Relaxed structures from a DFT study of Sn on Hf's site next to interstitial Cu in HfO2 (P21/c)

They can include metastable forms, forms that only their symmetry keeps from distorting, and reference structures, such as a clean host or a free molecule. Many lattices were held, and may come from another functional. Learned potentials proposed many of the starting structures, and made any amorphous part.

A supercell with the defect (1 Cu, 47 Hf, 96 O and 1 Sn atoms, net moment 1 μB), relaxed in HSE06:
145
Lattice="-4.2489 10.3633 -5.2169 4.2489 10.3633 5.2169 11.0918 -5.1816 -5.2374" pbc="T T T"
Hf 7.755 5.385 -8.93
O 6.186 6.507 -7.955
O 6.648 3.851 -7.727
O 6.607 9.037 -7.697
O 8.37 0.901 -7.102
O 3.359 6.05 -7.033
O 8.482 6.053 -7.039
O 8.476 11.228 -7.039
Hf 5.078 4.978 -6.758
Hf 5.078 10.157 -6.722
Hf 7.28 2.412 -6.321
Hf 2.187 7.558 -6.311
Hf 7.303 7.559 -6.315
O 9.059 -1.837 -6.066
O 3.919 3.455 -6.044
O 9.028 3.459 -6.011
O -1.209 8.64 -6.028
O 3.904 8.645 -6.036
O 9.009 8.648 -6.036
O 0.629 6.435 -5.352
O 10.837 11.618 -5.354
O 10.861 -3.959 -5.341
O 5.733 1.262 -5.331
O 5.732 6.449 -5.346
O 10.845 6.458 -5.349
O 0.635 11.612 -5.33
O 5.725 11.616 -5.321
O 10.935 1.374 -5.184
O 6.208 3.945 -5.116
O 1.098 9.103 -5.107
O 6.209 9.113 -5.105
Cu 9.255 0.296 -4.835
O 7.993 1.793 -4.365
O 2.941 6.909 -4.438
O 8.031 6.917 -4.422
O -2.132 12.026 -4.432
O 2.929 12.095 -4.411
O 8.028 12.092 -4.427
Hf 9.811 -2.419 -4.166
Hf 9.76 7.984 -4.154
Hf 9.746 13.181 -4.155
Hf 4.641 2.82 -4.148
Hf 9.798 2.89 -4.107
Hf -0.463 7.99 -4.143
Hf 4.653 7.991 -4.146
Hf -0.456 13.157 -4.144
Hf 4.653 13.172 -4.144
Hf 11.92 10.599 -3.755
Hf 6.767 0.216 -3.663
Hf 12.008 0.2 -3.697
Hf 1.782 5.399 -3.726
Hf 6.859 5.411 -3.696
Hf 12.001 5.417 -3.708
Hf 1.759 10.573 -3.693
Hf 6.87 10.578 -3.694
Hf 6.869 15.766 -3.709
O 8.547 -0.895 -3.432
O 3.503 4.337 -3.438
O 8.593 4.369 -3.418
O -1.638 9.47 -3.391
O 3.481 9.496 -3.424
O 8.59 9.497 -3.426
O 3.494 14.7 -3.446
O 8.591 14.686 -3.427
O 0.239 6.55 -2.761
O 10.353 11.712 -2.753
O 10.388 1.349 -2.686
O 5.269 1.351 -2.717
O 5.302 6.526 -2.73
O 10.419 6.522 -2.734
O 0.195 11.695 -2.72
O 5.305 11.701 -2.725
O 5.309 16.89 -2.734
O 0.731 3.788 -2.597
O 5.771 -1.321 -2.5
O 5.79 3.85 -2.504
O 10.899 3.859 -2.509
O 0.676 9.033 -2.487
O 5.783 9.031 -2.504
O 10.898 9.033 -2.522
O 0.689 14.206 -2.505
O 5.792 14.209 -2.525
O 2.49 0.861 -1.81
O 7.584 0.852 -1.81
Sn -0.912 4.93 -1.796
O 2.503 6.043 -1.824
O 12.716 6.023 -1.82
O 7.601 6.053 -1.799
O 2.496 11.216 -1.81
O 7.608 11.222 -1.809
O 2.501 16.403 -1.807
Hf 4.194 -0.21 -1.516
Hf 4.221 4.967 -1.529
Hf 9.326 4.984 -1.528
Hf -0.887 10.148 -1.517
Hf 4.218 10.144 -1.537
Hf 9.335 10.149 -1.544
Hf -0.892 15.318 -1.534
Hf 4.224 15.327 -1.547
Hf 1.32 2.386 -1.074
Hf 6.441 2.383 -1.082
Hf 11.545 2.373 -1.09
Hf 1.348 7.545 -1.069
Hf 6.436 7.566 -1.088
Hf 11.558 7.551 -1.097
Hf 1.328 12.735 -1.1
Hf 6.447 12.743 -1.106
Hf 1.326 17.914 -1.087
O 3.076 13.78 -0.867
O 3.062 3.446 -0.819
O 8.169 3.45 -0.826
O 13.268 3.451 -0.827
O 3.054 8.637 -0.808
O 8.161 8.639 -0.818
O 4.887 6.433 -0.121
O 9.978 6.441 -0.118
O 4.881 11.615 -0.127
O 5.359 3.923 0.105
O 10.467 3.929 0.093
O 5.359 9.113 0.104
O 10.46 9.114 0.103
O 0.25 9.154 0.12
O 0.224 14.287 0.091
O 5.368 14.294 0.062
O 0.24 19.454 0.114
O 0.381 3.795 0.24
O 2.148 6.854 0.789
O 7.171 6.921 0.807
O 12.294 6.894 0.793
O 2.079 12.075 0.781
O 7.172 12.101 0.795
O 2.064 17.262 0.792
Hf 3.818 13.128 1.021
Hf 3.801 7.984 1.082
Hf 8.889 7.985 1.068
Hf 6.009 5.395 1.519
Hf 6.011 10.581 1.525
O 2.577 14.658 1.649
O 2.635 4.295 1.818
O 2.613 9.482 1.802
O 7.736 9.509 1.794
O 4.45 6.512 2.5
O 4.425 11.677 2.488
O 4.929 9.022 2.718
Hf 3.356 10.138 3.685
